DFT results

rev-vdW-DF2 run on tin ditelluride (space group P6_3mc, No. 186), -3% uniaxial strain along [0001] (remark: doubtful: it relaxed to a cell whose proportions differ from the given one's by over 8%) finished: volume = 31.2 Å³ per atom
r²SCAN run on TaNi7 (space group I4/mmm) finished: density of states within about 0.2 eV of the Fermi level = 1.069 states/eV per atom
r²SCAN run on V2NbIr3 (space group P4/mmm, No. 123) finished: volume = 14.4 Å³ per atom
r²SCAN run on BaSrGeS4 (space group P2_1/m, No. 11) finished: hole mass (harmonic mean over directions) = 0.724 m_e